Computed values

formula  symmetry  system  method  strain energy [meV atom⁻¹]  mean in-plane normal stress in the tension-positive convention [GPa]
WTi3Si2Ge2  #6  (001) biaxial strain, ε_∥ = -3.6%, ε_⊥ = 0  PET-OMat-S (machine-learned potential)  41.00  -12.86